{"compound": "Ga3PSb2", "space_group": "P3m1", "method": "WC", "DOS near EF (about ±0.2 eV) [states/eV per atom]": 0.050}
{"compound": "As2SiO5", "space_group": "Cmc2_1", "method": "PBE", "formation enthalpy [eV per atom]": -1.6}
{"compound": "Sr3Ru2O5Br2", "space_group": "I4/mmm", "system": "+3% biaxial strain in the (001) plane", "method": "r2SCAN", "DOS near EF (about ±0.4 eV) [states/eV per atom]": 0.549}
{"compound": "Mg3ZnGe2O8", "space_group": "R-3m", "method": "MACE-MPA-0 (machine-learned potential)", "minimum optical phonon frequency ω_min at the Γ point (imaginary modes negative) [cm-1]": 127.5}